{"compound": "TaMn5Al4", "space_group": "#123", "system": "(110) surface, d_slab = 8.4 Å", "method": "PBEsol+DMFT", "largest lasting moment of a d shell in the paramagnet [μB]": 2.846, "largest instantaneous moment of a d shell [μB]": 3.154}
{"compound": "VPt2S4Te2", "space_group": "#12", "method": "PBEsol+DMFT", "largest lasting moment of a d shell in the paramagnet [μB]": 1.599, "largest instantaneous moment of a d shell [μB]": 2.240, "mass enhancement of the quasiparticles": 2.656}
{"compound": "C40 titanium disilicide", "method": "PBEsol+DMFT", "largest lasting moment of a d shell in the paramagnet [μB]": 0.093, "largest instantaneous moment of a d shell [μB]": 1.636}
{"compound": "D019 MoCo3", "space_group": "P63/mmc", "system": "Ni substituting for Mo, 1 in 6", "method": "PBEsol+DMFT", "largest lasting moment of a d shell in the paramagnet [μB]": 0.388, "largest instantaneous moment of a d shell [μB]": 1.774}